Calculated properties

| compound | space group | functional | remark | result |
|---|---|---|---|---|
| rhombohedral SnCdPb2Te4 | R-3m, #166 | PET-OMat-S (machine-learned potential) | - | elastic constant C44 15.54 GPa; Poisson's ratio (Hill average) 0.354; longitudinal speed of sound in a polycrystal 2.763 km/s; transverse speed of sound in a polycrystal 1.315 km/s; elastic Debye temperature 137.2 K |
| tetragonal SnPb2SrTe4 | P4/mmm, #123 | MACE-MPA-0 (machine-learned potential) | - | elastic constant C44 11.42 GPa; Poisson's ratio (Hill average) 0.275; longitudinal speed of sound in a polycrystal 3.120 km/s; transverse speed of sound in a polycrystal 1.739 km/s; elastic Debye temperature 175.5 K |
| tetragonal ordered Cd0.8Zn0.2Se0.2Te0.8 | I-4m2, #119 | Stillinger-Weber (force field) | - | elastic constant C44 24.20 GPa; Poisson's ratio (Hill average) 0.300; longitudinal speed of sound in a polycrystal 3.595 km/s; transverse speed of sound in a polycrystal 1.922 km/s; elastic Debye temperature 202.4 K |
| tetragonal Rh6TaHf | P4/mmm, #123 | PET-OMat-S (machine-learned potential) | - | elastic constant C44 171.4 GPa; Poisson's ratio (Hill average) 0.265; longitudinal speed of sound in a polycrystal 5.557 km/s; transverse speed of sound in a polycrystal 3.143 km/s; elastic Debye temperature 421.9 K |
| hexagonal TiSc2B6 | P6/mmm, #191 | PET-OMAD-S (machine-learned potential) | - | elastic constant C44 195.5 GPa; Poisson's ratio (Hill average) 0.124; longitudinal speed of sound in a polycrystal 10.81 km/s; transverse speed of sound in a polycrystal 7.085 km/s; elastic Debye temperature 1099 K |
| cubic In2Ni | Fm-3m, #225 | DFT-PBEsol | - | elastic constant C44 37.32 GPa; Poisson's ratio (Hill average) 0.311; longitudinal speed of sound in a polycrystal 4.209 km/s; transverse speed of sound in a polycrystal 2.204 km/s; elastic Debye temperature 274.2 K |
| hexagonal NiLi5 | P-62m, #189 | MACE-MPA-0 (machine-learned potential) | - | elastic constant C44 10.84 GPa; Poisson's ratio (Hill average) 0.350; longitudinal speed of sound in a polycrystal 4.847 km/s; transverse speed of sound in a polycrystal 2.329 km/s; elastic Debye temperature 310.8 K |
| tetragonal Ga3ZnBa | I-4m2, #119 | PET-MAD-S 1.6 (machine-learned potential) | - | elastic constant C44 42.91 GPa; Poisson's ratio (Hill average) 0.218; longitudinal speed of sound in a polycrystal 3.903 km/s; transverse speed of sound in a polycrystal 2.343 km/s; elastic Debye temperature 275.6 K |
| rhombohedral ordered Hg0.4Zn0.6S0.6Se0.4 | R3m, #160 | Stillinger-Weber (force field) | - | elastic constant C44 22.10 GPa; Poisson's ratio (Hill average) 0.347; longitudinal speed of sound in a polycrystal 4.201 km/s; transverse speed of sound in a polycrystal 2.034 km/s; elastic Debye temperature 239.8 K |
| trigonal ZnSbAs | P3m1, #156 | PET-OMAD-S (machine-learned potential) | - | elastic constant C44 38.78 GPa; Poisson's ratio (Hill average) 0.303; longitudinal speed of sound in a polycrystal 3.743 km/s; transverse speed of sound in a polycrystal 1.991 km/s; elastic Debye temperature 239.8 K |
| tetragonal PdMg2 | I4/mcm, #140 | SevenNet-l3i5 (machine-learned potential) | - | elastic constant C44 11.82 GPa; Poisson's ratio (Hill average) 0.395; longitudinal speed of sound in a polycrystal 4.158 km/s; transverse speed of sound in a polycrystal 1.732 km/s; elastic Debye temperature 217.9 K |
| tetragonal InHg2AgS4 | I-42m, #121 | DFT-PBEsol | - | elastic constant C44 23.49 GPa; Poisson's ratio (Hill average) 0.381; longitudinal speed of sound in a polycrystal 3.616 km/s; transverse speed of sound in a polycrystal 1.584 km/s; elastic Debye temperature 183.1 K |
| rhombohedral Cu4InY3O8 | R-3m, #166 | PET-OMAD-S (machine-learned potential) | - | elastic constant C44 21.84 GPa; highest zone-centre vibration of the computed cell 664.1 cm⁻¹; energy of mixing from YCuO2 and InCuO2 in the R-3m structure 20.35 meV/atom; Poisson's ratio (Hill average) 0.354; longitudinal speed of sound in a polycrystal 5.747 km/s; transverse speed of sound in a polycrystal 2.733 km/s |
| tetragonal In4NPAs2 | I-4, #82 | DFT-PBEsol | - | elastic constant C44 40.67 GPa; Poisson's ratio (Hill average) 0.314; Vickers hardness (empirical estimate) 4.630 GPa; longitudinal speed of sound in a polycrystal 4.436 km/s; transverse speed of sound in a polycrystal 2.312 km/s; elastic Debye temperature 268.2 K |
| hexagonal NbKS2 | P-6m2, #187 | PET-MAD-S 1.6 (machine-learned potential) | - | elastic constant C44 40.69 GPa; Poisson's ratio (Hill average) 0.239; longitudinal speed of sound in a polycrystal 5.830 km/s; transverse speed of sound in a polycrystal 3.413 km/s; elastic Debye temperature 414.1 K |
| rhombohedral ordered In0.125Ga0.625Al0.25As | R3m, #160 | DFT-PBEsol | - | elastic constant C44 34.42 GPa; Poisson's ratio (Hill average) 0.257; Vickers hardness (empirical estimate) 5.917 GPa; longitudinal speed of sound in a polycrystal 4.915 km/s; transverse speed of sound in a polycrystal 2.811 km/s; elastic Debye temperature 325.2 K |
| Zr2AgCd | P4/mmm | hybrid DFT (HSE06) | - | elastic constant C44 57.82 GPa |
| rhombohedral ZnCa4Se5 | R-3m, #166 | MACE-MPA-0 (machine-learned potential) | - | elastic constant C44 23.17 GPa; Poisson's ratio (Hill average) 0.371; longitudinal speed of sound in a polycrystal 4.103 km/s; transverse speed of sound in a polycrystal 1.856 km/s; elastic Debye temperature 212.7 K |
| tetragonal ZnNiPtTi | I-4m2, #119 | MACE-MPA-0 (machine-learned potential) | - | elastic constant C44 92.52 GPa; Poisson's ratio (Hill average) 0.347 |
| rhombohedral Ga4In3Sb7 | R3m, #160 | PET-OMat-S+D3(BJ) (machine-learned potential) | - | elastic constant C44 18.58 GPa; Poisson's ratio (Hill average) 0.292; Vickers hardness (empirical estimate) 3.172 GPa; longitudinal speed of sound in a polycrystal 3.583 km/s; transverse speed of sound in a polycrystal 1.943 km/s; elastic Debye temperature 204.5 K |
| rhombohedral FeCsF6 | R-3m, #166 | MACE-MPA-0+D3(BJ) (machine-learned potential) | doubtful: it relaxed to a cell whose proportions differ from the given one's by over 8% | elastic constant C44 13.34 GPa; Poisson's ratio (Hill average) 0.266; longitudinal speed of sound in a polycrystal 3.398 km/s; transverse speed of sound in a polycrystal 1.920 km/s; elastic Debye temperature 238.6 K |
| InAl2PAs2 | I-4m2 | PET-MAD-S 1.6 (machine-learned potential) | - | elastic constant C44 48.42 GPa; Poisson's ratio (Hill average) 0.266; Vickers hardness (empirical estimate) 5.594 GPa; longitudinal speed of sound in a polycrystal 5.344 km/s; transverse speed of sound in a polycrystal 3.017 km/s; elastic Debye temperature 347.5 K |
| tetragonal Hf3CB2 | I4/mmm, #139 | SevenNet-l3i5 (machine-learned potential) | - | elastic constant C44 78.09 GPa; Poisson's ratio (Hill average) 0.255; longitudinal speed of sound in a polycrystal 5.699 km/s; transverse speed of sound in a polycrystal 3.270 km/s; elastic Debye temperature 453.1 K |
| tetragonal BeGeN2 | I-42d, #122 | PET-OMat-S (machine-learned potential) | - | elastic constant C44 183.9 GPa; Poisson's ratio (Hill average) 0.207; longitudinal speed of sound in a polycrystal 8.805 km/s; transverse speed of sound in a polycrystal 5.354 km/s; elastic Debye temperature 833.9 K |